clean (10-10)-oriented AlN surface, reaction AlCl3(g) → AlCl2* + Cl* (dissociative adsorption; AlCl2 goes to the N atom and Cl to the Al atom) at two top atoms that face each other across a trough (bare Al and bare N), cell area 1.23 nm²; transition-state theory on HSE06-D3(BJ)//r2SCAN+rVV10 (remark: r2SCAN+rVV10 missed its lab check on barriers); log10(kf/s⁻¹) at 1100 °C starting from the adsorbed pre-reaction complex 11.9; log10(kf/s⁻¹) at 1350 °C starting from the adsorbed pre-reaction complex 12.1; log10(kf/s⁻¹) at 1600 °C starting from the adsorbed pre-reaction complex 12.2
a-SiO2 (1.4 free OH nm⁻²), etch step (*O)2SiF2 + HF(g) + H2O(g) → (*O)SiF3 + *OH + H2O(g) (HF breaking the Si-O back bond, with H2O as the proton's relay; once the site has reacted with 1 HF), reacting Si: initial d(Si-F) = 1.58, 1.58 Å, d(Si-O) = 1.59, 1.61 Å, 1.61 Å bond broken, 1.45 nm² supercell; transition-state theory on HSE06-D3(BJ)//r2SCAN+rVV10 with a ωB97M-V cluster correction (remark: r2SCAN+rVV10 missed its lab check on barriers; one patch of a glass that a learned potential made; one site of one small amorphous model; the surface is metastable, as it has a lower form); log₁₀[k(25 °C)/s⁻¹] for reaction from the adsorbed complex -6.9; log₁₀[k(250 °C)/s⁻¹] for reaction from the adsorbed complex 0.7; log₁₀[k(600 °C)/s⁻¹] for reaction from the adsorbed complex 4.8
4H-SiC(0001), with one OH on each top Si atom, reaction O-H* + WF6 → O-WF5* + HF (first ligand exchange), 0.98 nm² cell; transition-state theory on HSE06-D3(BJ)//r2SCAN+rVV10 (remark: r2SCAN+rVV10 missed its lab check on barriers; a lower path may exist; on the hexagonally stacked one of this polytype's two terraces); lg(k/s⁻¹), adsorbed state → TS, at 300 °C 2.7; lg(k/s⁻¹), adsorbed state → TS, at 400 °C 3.8
amorphous-state ZrF4, ligand transfer F* + AlCl(CH3)2 → Cl* + AlF(CH3)2, which hands Cl to a top Zr atom (originally bonded to 6 F), 1.39 nm² supercell; transition-state theory on ωB97M-V//r2SCAN+rVV10 (remark: r2SCAN+rVV10 missed its lab check on barriers; a higher saddle may lie on the way; a lower path may exist; one site of one small amorphous model; the products lie above the transition state); log10 of the rate coefficient in s⁻¹ for crossing the activation barrier from the adsorbed state, 150 °C 7.5; log10 of the rate coefficient in s⁻¹ for crossing the activation barrier from the adsorbed state, 250 °C 8.7; log10 of the rate coefficient in s⁻¹ for crossing the activation barrier from the adsorbed state, 350 °C 9.5